First-principles data

## intermetallic Mn₂AlGa in P4/mmm
HISS results
magnetic moment per atom: 2.06 Bohr magnetons per atom

## TiWN₂ (titanium tungsten nitride) in P3m1
DFT-PBEsol results
mean density of states in a window of roughly ±0.2 eV centred on EF: 0.607 states/eV per atom

## Al₃As₂Ga₃Sb₄ in P3m1
PET-OMAD-S (machine-learned potential) results
polycrystalline shear modulus in the Voigt-Reuss-Hill approximation: 28.94 GPa
E_VRH: 73.54 GPa
stiffness matrix element C11: 92.64 GPa
stiffness matrix element C12: 37.17 GPa
stiffness matrix element C13: 26.89 GPa
stiffness matrix element C33: 114.7 GPa

## vanadium digermanide (VGe₂) in P6₂22
DFT-r2SCAN results
unit-cell parameter a: 4.778 Å
lattice parameter c: 6.563 Å
mass density: 7.534 g/cm^3
average nearest-neighbor distance: 2.584 Å
measured: a = 4.806, c = 6.634 Å (C40 (CrSi2 type), metastable, synthesized at high pressure, X-ray powder diffraction)

## SnSi2O6 in C222, P2 order with 33% unlike pairs
DFT-PBEsol results
formation energy from the elements: -2.33 eV atom⁻¹

## BaSr₃O₃ (barium strontium oxide) in Imm2, under biaxial strain of +0.5% in the (001) plane
DFT-HSE06 results
calculated minimum vertical band gap: 0.631 eV

## intermetallic Zr₄Ti₂VBi in Amm2
DFT-PBEsol results
volume: 19.8 Å³/atom

## indium(III) chloride (InCl₃), 2D sheet
HLE17 results
remark: doubtful
hole conductivity effective mass (directional harmonic mean): 3.376 m_e

## Cu2HgGeS4 in Fmm2
DFT-r2SCAN results
unit-cell parameter a: 7.791 Å
unit-cell parameter b: 7.792 Å
lattice parameter c: 10.49 Å
mass density: 5.512 g/cm^3
average nearest-neighbor distance: 2.304 Å
measured: Cu2HgGeS4 (stannite, I-42m): density 5.53 g/cm³ (300 K, X-ray)

## La₆Sn₃S₂ (lanthanum tin sulfide) in I4/mmm
MACE-MPA-0 (machine-learned potential) results
remark: without LO-TO splitting
highest phonon wavenumber at q = 0 (without LO–TO splitting): 287 cm-1

## MgNiO₃Pt₃S₅ in Cm
DFT-r2SCAN results
volume: 16.8 Å³/atom

## CdPbP₂ (cadmium lead phosphide) in P4̄m2
DFT-r2SCAN results
volume: 27.1 Å³/atom

## GeO₃Ti in P4mm, P = 12 GPa
DFT-HSE06 results
calculated energy band gap: 2.59 eV

## N₅O₂Sc₃Ta₂ in I4/mmm
MACE-MPA-0 (machine-learned potential) results
minimum optical phonon frequency ω_min at the Γ point (imaginary modes negative): -267.6 cm-1

## intermetallic V₃Mo₄ in I4/mmm, under biaxial strain of -0.75% in the (110) plane
DFT-r2SCAN results
volume: 14.5 Å³/atom

## intermetallic MnAgCu₂ in R3̄m, P = 5 GPa
DFT-PBEsol results
mean density of states in a window of roughly ±0.4 eV centred on EF: 0.433 states/eV per atom
largest atomic spin magnetic moment: 3.608 μB